The adsorbed product of the step O-InEt2* + O3 → O-InEt(OOOEt)* (earlier: InEt3 binds at O-H and loses Et as C2H6) on silanol-terminated SiO2 (α-cristobalite, (101) face) with 4.9 single ≡Si–OH sites per nm² (coverage 0.61 per nm²) was studied in r2SCAN on r2SCAN+rVV10 geometries (remark: the product may have lower forms), where its adsorption-induced vacuum level shift ΔE_vac (relative to the surface without adsorbate) equals -0.24 eV.

Reacted AlMe2Cl (split into CH3AlCl (on Cu and O) and CH3O (with O from the slab, with no bond to the surface)) on pristine Cu2O (111) facet (coverage 0.81 per nm²) was studied in r2SCAN on r2SCAN+rVV10 geometries (remark: another termination may be more stable; the surface is metastable, as it has a lower form; other products may be lower), where its adsorption-induced vacuum level shift ΔE_vac (relative to the surface without adsorbate) equals -0.54 eV.

Intact adsorbed AsH3 on fluorinated monoclinic HfO2(-111), with 18.3 F per nm² (coverage 0.76 per nm²) was studied in r2SCAN on r2SCAN+rVV10 geometries (remark: the surface is metastable, as it has a lower form; a bond of the surface opens), where its adsorption-induced vacuum level shift ΔE_vac (relative to the surface without adsorbate) equals -0.43 eV.

Within r2SCAN on r2SCAN+rVV10 geometries, the adsorbed product of the step ZrCl4 → ZrCl3* + Cl* on adsorbate-free Ge(100) with buckled Ge-Ge dimers in a p(2×2) arrangement (coverage 0.78 per nm²) (remark: the product may have lower forms) is found to have an adsorption-induced vacuum level shift ΔE_vac (relative to the surface without adsorbate) of 0.74 eV.

Reacted SiMe3Cl (split into C3H10OSi (with OH from the slab, with no bond to the surface) and Cl (on Zn)) on hydroxylated wurtzite ZnO(10-10) bearing terminal OH, bridging OH and H2O at 3.0, 3.0 and 3.0 per nm² respectively (coverage 0.75 per nm²) was studied in r2SCAN on r2SCAN+rVV10 geometries (remark: other products may be lower), where its adsorption-induced vacuum level shift ΔE_vac (relative to the surface without adsorbate) equals 0.01 eV.

Within r2SCAN on r2SCAN+rVV10 geometries, the adsorbed product of the step O-H* + AlCl3 → O-AlCl2* + HCl on hydroxylated cubic bixbyite In2O3(111) (3.4 bridging OH/nm²) (coverage 0.56 per nm²) (remark: the product may have lower forms) is found to have an adsorption-induced vacuum level shift ΔE_vac (relative to the surface without adsorbate) of 0.99 eV.

Intact adsorbed SiMe3(NMe2) on pristine GaN (10-10) facet (coverage 1.01 per nm²) was studied in r2SCAN on r2SCAN+rVV10 geometries (remark: at best metastable, as a reacted form is lower), where its adsorption-induced vacuum level shift ΔE_vac (relative to the surface without adsorbate) equals -1.10 eV.

Reacted SiHCl3 (split into Cl2HSi (on Ga and O) and Cl (on Ga)) on clean β-Ga2O3(010) surface (coverage 0.73 per nm²) was studied in r2SCAN on r2SCAN+rVV10 geometries (remark: the surface is metastable, as it has a lower form; other products may be lower), where its adsorption-induced vacuum level shift ΔE_vac (relative to the surface without adsorbate) equals -0.42 eV.

Within r2SCAN on r2SCAN+rVV10 geometries, reacted SiMe3(OH) (split into C3H9OSi (on Zr) and H (on O)) on bare monoclinic-phase ZrO2 (-111) substrate (coverage 0.75 per nm²) (remark: other products may be lower) is found to have an adsorption-induced vacuum level shift ΔE_vac (relative to the surface without adsorbate) of -0.23 eV.

Within r2SCAN on r2SCAN+rVV10 geometries, the adsorbed product of the step O-H* + ZnEt2 → O-ZnEt* + C2H6 on hydroxylated cubic bixbyite Y2O3(111) (3.1 bridging OH/nm²) (coverage 0.52 per nm²) (remark: the product may have lower forms) is found to have an adsorption-induced vacuum level shift ΔE_vac (relative to the surface without adsorbate) of 0.33 eV.

Reacted NF3 (split into N (on Si) and 3 × F (on Si)) on F-terminated Si(100)-(2×1) (one F per dimer atom) (coverage 0.85 per nm²) was studied in r2SCAN on r2SCAN+rVV10 geometries (remark: other products may be lower), where its adsorption-induced vacuum level shift ΔE_vac (relative to the surface without adsorbate) equals -0.08 eV.

Within r2SCAN on r2SCAN+rVV10 geometries, intact adsorbed Hf(OEt)4 on amorphous Al2O3 bearing 7.2 OH groups per square nanometer (coverage 0.45 per nm²) (remark: one small patch, and a learned potential made the glass; the surface is metastable, as it has a lower form; a bond of the surface opens) is found to have an adsorption-induced vacuum level shift ΔE_vac (relative to the surface without adsorbate) of 0.02 eV.

Within r2SCAN on r2SCAN+rVV10 geometries, intact adsorbed AlMe2(OiPr) on clean β-Si3N4(0001) surface (coverage 0.67 per nm²) (remark: the surface is metastable, as it has a lower form; at best metastable, as a reacted form is lower) is found to have an adsorption-induced vacuum level shift ΔE_vac (relative to the surface without adsorbate) of -1.28 eV.